Calculated properties

- tetragonal ZnMgSe2 (P-4m2, #115), interstitial silicon (Si(i)), an ordered alloy: DD-RSH-CAM d_min(Si–Se), q = +2 2.45 Å, d_min(Si–Se), q = +1 2.37 Å, d_min(Si–Zn), q = 0 2.30 Å, d_min(Si–Zn), q = -2 2.32 Å
- polar orthorhombic (Pca21) ZrO2 with Sr on 6.25% of the cation sites and compensating vacancies on 3.12% of the O sites, clamped to the polar phase's (001) plane at 0% biaxial strain, in its own lowest orientation, one quasi-random Zr30Sr2O62 cell: r2SCAN+rVV10 cell volume normalized per cation site 34.42 Å^3, mean in-plane stress (tensile positive) 0.0 GPa
- N diffusion in Cu (bulk): PBEsol (remark: the same calculation in r2SCAN missed its lab check) activation enthalpy of diffusion, including any defect formation enthalpy 1.08 eV
- a 3-atom In cluster on θ-TaN(0001), with a full layer of NH in the places of the next N, lowest form found, unreacted with the surface: RPBE (remark: the same calculation in r2SCAN+rVV10 missed its lab check; an idealized termination) island binding energy per atom with respect to well-separated adatoms (> 0 if bound) -0.19 eV, reaction energy for cluster(N) → cluster(N−1) + isolated adatom, all adsorbed -0.30 eV, mean adsorption energy per atom relative to free atoms (positive = exothermic) 0.99 eV
- MoH2Cp2 adsorbed on Si-terminated tetragonal MoSi2(112) precovered with 4.8 CH3 per nm², 1.65 nm² cell: optB88-vdW//rev-vdW-DF2 (remark: the same calculation in rev-vdW-DF2 missed its lab check on clean surfaces) adsorption energy, with more negative values meaning stronger binding -0.62 eV
- bare Rh(111), band of the skeletal bend at CH bonded to two C and Rh (mixed with the antisymmetric Rh-C stretch of CH bonded to two C and Rh; Rh-C stretch of CH bonded to two C and Rh; the 3rd highest in wavenumber of 3 such; one mode per cell) at the reacting site before the step C5H5* + H* → CpH (earlier: CpH dissociates at a bond to H), 1.0 nm² cell: r2SCAN+rVV10 band composition (share of the assigned motion) 35 %
- P42/nmc tetragonal ZrO2 containing 6.25% magnesium and 12.5% tantalum on the metal sites, stress-free, one quasi-random Zr26Ta4Mg2O64 cell: r2SCAN (remark: not checked against measurements) smallest pseudocubic lattice constant 5.065 Å, intermediate pseudocubic lattice constant 5.079 Å, longest pseudocubic lattice constant 5.228 Å
- TiO2(101) (anatase, clean surface), Cl atom (in Cl3Si; bonded to Si) of reacted SiCl4 (split into Cl3Si (on O and Ti) and Cl (on Ti)), coverage 0.86 per nm²: r2SCAN ΔSCF on r2SCAN+rVV10 geometries (remark: not checked against measurements; other products may be lower) Cl 2p3/2 binding energy shift relative to Cl bonded to Si in gas-phase SiCl4 -1.21 eV, initial-state contribution to the Cl 2p3/2 core-level shift relative to Cl bonded to Si in gas-phase SiCl4 -0.05 eV, final-state relaxation contribution to the Cl 2p3/2 chemical shift from chlorine bonded to silicon in the free SiCl4 molecule -1.16 eV
- Hf0.5Zr0.5O2 (polar orthorhombic, No. 29) doped with Sc and Mo on 12.5% and 6.25% of the cation sites respectively, stress-free, one quasi-random Hf13Zr13Sc4Mo2O64 cell, uniform polarization reversal with oxygen crossing the cation planes, through Pbcm: HSE06 on r2SCAN+rVV10 geometries (remark: not checked against measurements) ferroelectric switching barrier 192.5 meV per formula unit
- one cobalt adatom on a 1×1 commensurate platinum overlayer two atomic layers thick on Ru(0001): transition-state theory on PBEsol with r2SCAN+rVV10's prefactor (remark: not checked against measurements; the adatom is metastable, as it's lower once it enters or rearranges the surface; the added element's arrangement is assumed) hopping rate per path in the easiest direction at 25 °C 4.4e+08 s⁻¹, hopping rate per path in the easiest direction at 100 °C 2.5e+09 s⁻¹, hopping rate per path in the easiest direction at 250 °C 1.8e+10 s⁻¹, hopping rate per path in the easiest direction at 400 °C 5.3e+10 s⁻¹
- amorphous ternary oxide containing indium and zinc in a mole ratio of 5 to 1, O atom (neighbours In at 2.10 Å (which has 5 O), In at 2.11 Å (6 O), In at 2.14 Å (5 O), In at 2.34 Å (6 O); 2.11 Å from the defect) at an O vacancy (charge +2; the missing O was bonded to 4 In; nearest metals In at 2.1 Å, In at 2.4 Å, In at 2.6 Å, In at 3.1 Å and In at 3.1 Å), 1 eV broadening, energy scale calibrated to ZnO's measured peak: r2SCAN with half a core hole (remark: such values missed their lab check; a learned potential made the glass) leading-edge position of the O K-edge XAS at σ_abs = 0.25 Mb 531.62 eV, O K-edge XAS intensity-weighted average energy (IWAE, 528–548 eV) 538.57 eV, O K-edge XAS peak position (1st of 4 peaks) 533.9 eV, energy of the 2nd of 4 peaks in the O K-edge XANES 539.3 eV, O K-edge XANES peak position (peak 3 of 4) 542.5 eV, E_peak (O K-edge XAS, peak 4 of 4) 544.1 eV
- cubic AlCo (Pm-3m, #221), under a constant hydrostatic pressure of 8 GPa, in shear on (110) along [001], other stresses relaxed, stress and strain counted from the hydrostatic state: r2SCAN (remark: run without spin, though a magnetic state lies lower at the highest stress) shear stress (true) at 21% applied shear strain 27.6 GPa, shear stress (true) at 24.5% applied shear strain 29.0 GPa, shear stress (true) at 28% applied shear strain 29.6 GPa, shear stress (true) at 31.5% applied shear strain 29.2 GPa, shear stress (true) at 35% applied shear strain 28.2 GPa
- GaN, manganese-oxygen pair (MnGa–ON), in its lowest form at each charge: HSE06 (remark: the pair may not be bound; not checked against measurements) (+/2+) double donor level above the valence band 0.29 eV, pressure coefficient of the energy separation from the VBM up to the (+2/+1) level 2 meV/GPa, rate of change with pressure of EC − ET for the (+2/+1) level 36 meV/GPa
- bare rutile SnO2(110), ordered monolayer of the sulfonic acid C8H18O3S (R-SO3H → RSO3* + H*, R = octyl, H* on a surface anion), 3.11 molecules per nm², 2 per cell: BEEF-vdW on rev-vdW-DF2 geometries (remark: not checked against measurements; sensitive to the slab's thickness) ΔE_rxn per molecule (vs uncoated surface + gas, negative if favourable) -2.69 eV
- amorphous Ga-Zn oxide (Ga:Zn = 5:1), O atom (bonded to 3 Ga; 3.39 Å from the defect) at interstitial H (charge +1; as a hydroxyl; nearest metals Ga at 2.4 Å, Zn at 2.5 Å, Ga at 3.0 Å, Ga at 3.1 Å and Ga at 3.2 Å): LAK on r2SCAN geometries (remark: such values missed their lab check; a learned potential made the glass) oxygen-17 quadrupolar coupling C_Q 5.33 MHz
- Nb_2 cluster on α-Al2O3(0001) hydroxylated with 15.3 bridging OH per nm², lowest form found, unreacted with the surface: r2SCAN+rVV10 (remark: this method missed its lab check; may include a change of the surface itself; rests on an intact structure that is metastable against reacting with the surface) island binding energy per atom with respect to well-separated adatoms (> 0 if bound) 1.35 eV, reaction energy for cluster(N) → cluster(N−1) + isolated adatom, all adsorbed 2.69 eV, formation energy per atom relative to the bulk metal 3.95 eV, mean adsorption energy per atom relative to free atoms (positive = exothermic) 2.81 eV
- gaseous ZnCl2(thf), name: dichloro(tetrahydrofuran)zinc: G0W0@ωB97X-D3(BJ)//ωB97X-D3(BJ) binding energy of the occupied level numbered 1 from the HOMO, degenerate sets counted once 10.9 eV
- interstitial H in non-crystalline In-Sn oxide of metal ratio In:Sn = 9:1, 153-atom sample no. 6, Fermi level at the conduction band minimum, against ½H2: r2SCAN (remark: a learned potential made the glass; not checked against measurements; the trap may ionise in a larger cell; includes a lasting rearrangement of the glass) formation energy of the charge -1 defect at its most stable site as an OH group with two electrons trapped alongside 0.47 eV
- zinc-blende GaAs (F-43m), S on As's site next to interstitial H, charge +1, spin 1/2, about C3v symmetry, nucleus: As with 4 Ga at 2.42 to 2.46 Å, 3.64 Å from the atom with the most spin, mean of 3 alike: HSE06 (remark: this charge is never the stable one; the isotropic part lacks core polarization; in a test radical the isotropic part was over 25% off the all-electron value) A_iso(⁷⁵As) 10.7 MHz, axial hyperfine interaction parameter b for ⁷⁵As (where A∥ = a + 2b) 0.91 MHz
- the gas-phase dissociative ionization e⁻ + NbCl5(C2H4) → NbCl4(C2H4)⁺ + Cl + 2 e⁻: r2SCAN-D4//ωB97X-D3(BJ) (remark: not checked against measurements) thermochemical reaction threshold ΔE(0 K) 10.48 eV
- H diffusion along the coincidence interface of Cu(111) with C-terminated 3C-SiC(-1-1-1), matched at 13:9 surface cells, rotated by 13.9°, SiC strained by -1.4% and -1.4%: r2SCAN (remark: this method missed its lab check; an idealized interface) [-101] diffusion activation energy, migration plus any defect formation 0.79 eV, [1-21] diffusion activation energy, migration plus any defect formation 0.79 eV, minimum activation energy over directions, referenced to bulk diffusion 0.43 eV, difference between grain-boundary and bulk activation energies plus segregation energy (lowest-barrier direction) -0.06 eV
- cubic Pt(221) (Fm-3m, #225), unreconstructed, vicinal to (111): r2SCAN+rVV10 on rescaled PBEsol geometries (remark: not checked against measurements) surface energy σ 2.18 J m⁻²; vs experimental value: Pt (Fm-3m): mean surface energy 2.28 J/m² (at the melting point)
- tetragonal TiSrO3, fluorine-magnesium pair (FO–MgTi), charge 0, spin 1/2, on the O site with 4 Sr and 2 Ti at a mean 2.49 Å, about C1 symmetry, nucleus: Mg with 5 O at 1.99 to 2.04 Å and 1 F at 2.02 Å, part of the defect, 2.04 Å from the atom with the most spin: HSE06 (remark: this charge is never the stable one; some of the distortion may be the host's own; the isotropic part lacks core polarization) ²⁵Mg principal hyperfine coupling constant of smallest magnitude 1.75 MHz, intermediate-magnitude principal value of the ²⁵Mg hyperfine tensor 2.52 MHz, ²⁵Mg principal hyperfine coupling constant of largest magnitude 2.56 MHz
- hexagonal AlN (P63mc, #186), C substituting for N at an a-type threading edge dislocation (TED), Burgers vector 1/3⟨11-20⟩, line along [0001], glide plane (1-100), core structure: 4 ring, one defect per 10.0 Å of line: HSE06 on r2SCAN geometries (remark: not checked against measurements) ground-state charge of the core-segregated defect with EF at the middle of the band gap -1 e, most stable charge state in the bulk with the Fermi level at mid-gap -1 e, core-site defect level (+2/+1) above bulk Ev 1.42 eV, core-site defect level (+1/-1) above bulk Ev 1.84 eV, ε(+1/0) − E_VBM in the bulk 0.68 eV, ε(0/-1) − E_VBM in the bulk 1.67 eV